Calculated properties

| Compound | System | Theory | Remark | Coverage-induced shift of the transition-state energy from its clean-surface value, both relative to the gas phase [eV] |
|---|---|---|---|---|
| BH3* dissociation into BH2* + H* on the Ru(0001) surface at an acac coverage of 2.5 nm⁻² | 1.59 nm² cell, acac: acetylacetonate | optB88-vdW//rev-vdW-DF2 | the same calculation in rev-vdW-DF2 missed its lab check on clean surfaces' barriers; the clean surface's cell may differ in width; the top lies below the separated reactants or products | -0.03 |
| dissociation of adsorbed HF into F* and H* on Mo(110) at a F precoverage of 7.1 nm⁻² | surface cell area 1.12 nm² | optB88-vdW//rev-vdW-DF2 | the same calculation in rev-vdW-DF2 missed its lab check on clean surfaces' barriers | 0.42 |